Calculated properties

| Compound | Case | Method | Remark | Result |
|---|---|---|---|---|
| bare α-Al2O3(0001) | F atom (bonded to C, and to Al of the surface) of intact adsorbed hexafluorobutadiene, coverage 0.73 per nm² | r²SCAN ΔSCF on r²SCAN+rVV10 geometries | its lab check passed, but had no case like this | core-level F 1s binding energy (from the vacuum level of the adsorbate-free surface, calibrated to one measured line) 693.32 eV |
| β-Si$_{3}$N$_{4}$ (0001) surface without adsorbates | F atom (bonded to Si of the surface) of reacted HF (split into F (on Si) and H (on N)), coverage 0.67 × 10¹⁴ cm⁻² | HSE06 ΔSCF on r²SCAN+rVV10 geometries | its lab check passed, but had no case like this; the surface is metastable, as it has a lower form; other products may be lower | core-level F 1s binding energy (from the vacuum level of the adsorbate-free surface, calibrated to one measured line) 691.53 eV |
| hydroxylated m-HfO$_{2}$(-111) with terminal and bridging OH coverages of 2.3 and 2.3 nm⁻² | F atom (bonded to Hf of the surface; accepting an H bond from O) of reacted HF (split into F (on Hf) and H (on O)), coverage 0.76 × 10¹⁴ cm⁻² | r²SCAN ΔSCF on r²SCAN+rVV10 geometries | its lab check passed, but had no case like this; other products may be lower | core-level F 1s binding energy (from the vacuum level of the adsorbate-free surface, calibrated to one measured line) 689.46 eV |
| AlN(0001) with 75% NH$_{2}$ and 25% NH$_{3}$ on the top-layer Al sites | F atom (in C4HF5; bonded to C; F-C 1.32 Å; one of 2 alike) of reacted hexafluorobutadiene (split into C4HF5 (with H from the slab, on N) and F (with no bond to the surface)), coverage 1.00 × 10¹⁴ cm⁻² | HSE06 ΔSCF on r²SCAN+rVV10 geometries | its lab check passed, but had no case like this; the slab has an unscreened polarization field; the slab's own field lowers the top's lines by roughly 0.55 eV against the substrate's; other products may be lower | core-level F 1s binding energy (from the vacuum level of the adsorbate-free surface, calibrated to one measured line) 691.91 eV |
| amorphous SiO$_{2}$ bearing 4.1 silicon-bound CH$_{3}$ groups per square nanometer | F atom (in C4F5; bonded to C; F-C 1.36 Å; one of 4 alike) of reacted hexafluorobutadiene (split into C5H3F5 (with CH3 from the slab, with no bond to the surface) and F (on Si)), coverage 0.69 × 10¹⁴ cm⁻² | r²SCAN ΔSCF on r²SCAN+rVV10 geometries | its lab check passed, but had no case like this; one small patch, and a learned potential made the glass; other products may be lower | core-level F 1s binding energy (from the vacuum level of the adsorbate-free surface, calibrated to one measured line) 692.20 eV |
| bare TiN(100) surface | F atom (bonded to Ti of the surface) of the adsorbed product of the step MoF6 → MoF5* + F*, coverage 0.86 × 10¹⁴ cm⁻² | r²SCAN ΔSCF on r²SCAN+rVV10 geometries | its lab check passed, but had no case like this; the program warned about the relaxation's electronic state; may be in another magnetic state; the product may have lower forms; may include a change of magnetic state | core-level F 1s binding energy (from the Fermi level, calibrated to one measured line) 683.15 eV |
| Si(100)(2×1) with 0.5 ML OH and 0.5 ML H paired on each dimer, with OH confined to one side of the row | F atom (in C5H2F6O2; bonded to C; one of 6 alike) of reacted hexafluoroacetylacetone (enol) (inserted into a surface Si-Si bond), coverage 0.85 × 10¹⁴ cm⁻² | PBEsol ΔSCF on r²SCAN+rVV10 geometries | its lab check passed, but had no case like this; other products may be lower | core-level F 1s binding energy (from the vacuum level of the adsorbate-free surface, calibrated to one measured line) 692.18 eV |
| bare Ru(0001) | F atom (bonded to S, and to Ru of the surface; one of 2 alike) of intact adsorbed SF4, coverage 0.99 per nm² | r²SCAN ΔSCF on r²SCAN+rVV10 geometries | its lab check passed, but had no case like this; at best metastable, as a reacted form is lower | core-level F 1s binding energy (from the Fermi level, calibrated to one measured line) 683.82 eV |